Calculated properties

When CoPd2Ni5Si8 (Pm) is calculated with r2SCAN, the lattice constant a is 7.769 angstrom, the b lattice parameter is 3.340 angstrom, the unit-cell edge length c is 7.793 angstrom, the D_calc is 6.516 g/cm³, the avg. NN distance rNN is 2.282 angstrom and the lattice angle β of the conventional cell is 95.38 °.

We ran PBEsol on SnSi2Ge3 (I-4m2) and found that its lattice constant a is 4.045 angstrom and its unit-cell edge length c is 17.29 angstrom.

As measured, Te (P3121) has a = 4.457, c = 5.927 Å (hexagonal). When trigonal tellurium is calculated with PBE+D3(BJ), the lattice constant a is 4.311 angstrom and the unit-cell edge length c is 5.975 angstrom.

We ran LDA on Ga_Pb (site 2 of 2) in Pb2SnSe3 (C2/m) (with 12.5% gallium) and found that its lattice constant a is 21.94 angstrom, its b lattice parameter is 4.204 angstrom, its unit-cell edge length c is 7.227 angstrom, its average distance from the impurity site to the 6 nearest atoms is 2.913 angstrom and its change in cell volume per atom is -2.472 %.

When Ga_Cd in CdInAlO4 (Imma) (substituted fraction x = 1/4) is calculated with PBEsol, the lattice constant a is 5.992 angstrom, the b lattice parameter is 6.333 angstrom, the unit-cell edge length c is 8.840 angstrom, the average distance from the impurity site to the 4 nearest atoms is 1.957 angstrom and the change in cell volume per atom is -1.267 %.

Experimentally, RbAgO (I4/mmm) has a = 10.025, c = 5.67 Å. When RbAgO (I4/mmm) is calculated with PBEsol, the lattice constant a is 9.950 angstrom and the unit-cell edge length c is 5.777 angstrom.

When In2AlAs2Sb (P3m1) is calculated with r2SCAN, the lattice constant a is 4.319 angstrom and the unit-cell edge length c is 10.67 angstrom.

When Ti3Mo3Al2C4 (P3m1) is calculated with PBE, the lattice constant a is 3.048 angstrom and the unit-cell edge length c is 18.70 angstrom.

We ran r2SCAN on Nb_Ta in tantalum phosphide (TaP) (I4_1md) (substituted fraction x = 1/18) and found that its lattice constant a is 3.320 angstrom, its average distance from the impurity site to the 6 nearest atoms is 2.535 angstrom and its change in cell volume per atom is 0.070 %.

When ordered GeS0.25Se0.25Te0.5 (Pm) is calculated with rev-vdW-DF2, the lattice constant a is 4.467 angstrom, the b lattice parameter is 4.010 angstrom, the unit-cell edge length c is 11.37 angstrom, the D_calc is 5.355 g/cm³, the avg. NN distance rNN is 2.581 angstrom and the lattice angle β of the conventional cell is 90.58 °.

When P_S (next to 3 Ta) in ordered Ta0.5Nb0.5S2 (P-6m2) (substituted fraction x = 1/16) is calculated with PBE+D3(BJ), the lattice constant a is 3.302 angstrom, the unit-cell edge length c is 11.42 angstrom, the average distance from the impurity site to the 3 nearest atoms is 2.478 angstrom and the change in cell volume per atom is -1.514 %.

When HfTa3C4 (R-3m) ((111) biaxial strain, ε∥ = +3%) is calculated with PBE, the lattice constant a is 6.574 angstrom and the unit-cell edge length c is 7.660 angstrom.

When RuIr2Si6 (P-3m1) is calculated with r2SCAN, the lattice constant a is 3.986 angstrom and the unit-cell edge length c is 9.914 angstrom.

We ran r2SCAN on ZrTaNb2N4 (P-6m2) and found that its lattice constant a is 3.008 angstrom and its unit-cell edge length c is 11.18 angstrom.

We ran r2SCAN on O_N (next to 3 Hf and 3 Zr) in ordered Hf0.25Zr0.75N (P-6m2) (substituted fraction x = 1/16) and found that its lattice constant a is 3.171 angstrom, its unit-cell edge length c is 10.96 angstrom, its average distance from the impurity site to the 6 nearest atoms is 2.322 angstrom and its change in cell volume per atom is 0.008 %.

As measured, Pd (Fm-3m) has a = 3.891 Å (fcc). We ran r2SCAN on palladium (Pd) (Fm-3m) and found that its lattice constant a is 3.911 angstrom.